DFT results

Q: What does DD-PBE0 on HSE06 geometries give for a C-on-O substitution adjacent to a W-on-Hf substitution in monoclinic hafnium dioxide (P2$_1$/c) (charge -1, spin 1/2, on the O site with 4 Hf at a mean 2.20 Å, about C1 symmetry, nucleus: W with 1 C at 1.85 Å and 6 O at 2.00 to 2.71 Å, part of the defect and with the most spin)?
A: The spin-up minus spin-down electron count in the atom's Voronoi cell is 0.817 electrons.